low-cristobalite SiO2(101) with 4.9 single silanol groups per square nanometre, reaction O-SiMe3* + Ti(OiPr)4 → O-Ti(OiPr)3* + SiMe3(OiPr) (inhibitor's displacement; following O-H* + SiMe3(NMe2) → O-SiMe3* + HNMe2; the grafted Si is bonded to one O of the surface), 1.63 nm² supercell by RPBE//r2SCAN+rVV10 (remark: not checked against measurements; a higher saddle may lie on the way; a lower path may exist) => E_a from the adsorbed state 2.89 eV, saddle-point energy relative to the separated reactants 3.16 eV, energy barrier of the reverse surface reaction, from adsorbed products 2.00 eV, max(E_j − E_i) over all states i and later states j of the reaction path, including the desorbed state 3.16 eV